Simulation summary

ωB97X-D3(BJ) predicts that gaseous NbPhF4⁺ (doublet, cation of: tetrafluoro(phenyl)niobium) has a centre-to-ligand Nb–C distance of 2.216 Å, a minimum Nb–F distance between central atom and ligand of 1.817 Å, a largest Nb–F separation between centre and ligand of 1.861 Å, a smallest C–Nb–F bond angle of 81 deg, a largest carbon–niobium–fluorine bond angle of 119 deg and a narrowest F–Nb–F angle of 94 deg.